Computed values

Crystal  Symmetry  System  Theory  Ionization potential [eV]
Ag2InGaO4  P-3m1  (11-20) surface, ending in Ag2InGaO4 over Ag2InGaO4, from the bulk band edges  r²SCAN  5.26
SrLa2RhO6  P2_1/c  (001)-oriented surface, O-terminated, with 2 La beneath, from the bulk band edges  HSE  4.21
La3SbSe6  Cmc2_1  (021)-oriented surface, terminated by 2 Se, with La beneath, from the bulk band edges  r2SCAN+rVV10  5.56
Mg2V3O8  C2/m  (100)-oriented surface, Mg-terminated, with 2 O beneath, from the bulk band edges  HSE  5.30
Ca2BN2F  Pnma  (210) surface, ending in N over F, from the bulk band edges  HSE  4.96
CdI2-type NiO2  -  (0001)-oriented surface, O-terminated, with Ni beneath, from the bulk band edges  r2SCAN+U+rVV10  8.73
LaSiP3  P2_1/c  (010)-oriented surface, P-terminated, with La beneath, from the bulk band edges  r²SCAN  3.84
MgMn2Se3  Immm  (101)-oriented surface, MnSe-terminated, with MgSe beneath, from the bulk band edges  r²SCAN  4.91
Sr2Ga2S5  Pbca  (001)-oriented surface, S-terminated, with Sr beneath, from the bulk band edges  r²SCAN  5.13
monoclinic CuF2  -  (110)-oriented surface, terminated by a half layer of F, with a half layer of Cu, a half layer of F and Cu beneath, from the bulk band edges  r²SCAN  7.16
ZnMnSi2O6  C2/c  (010)-oriented surface, terminated by Zn (out of ZnO2), with 2 O (out of ZnO2) and Mn beneath, from the bulk band edges  r2SCAN+U  5.87
CsVF4  P2/c  (10-1)-oriented surface, terminated by 3 F, with 2 V beneath, from the bulk band edges  HSE  7.36
C2H4O6P2Sn2  P2_1/c  (001)-oriented surface, Sn-terminated, with O, HO, H, P, C, O and Sn beneath, from the bulk band edges  HSE  5.03
La(SO4)Cl  P2_1/c  (010)-oriented surface, La-terminated, with O beneath, from the bulk band edges  r²SCAN  6.63
antiferroelectric NaCN  Pmmn  (010) surface, ending in NaCN over NaCN, from the bulk band edges  r²SCAN  7.00
ZnWF6  R-3  (01-12)-oriented surface, terminated by a half layer of F, with 2 F and ZnW beneath, from the bulk band edges  HSE  6.95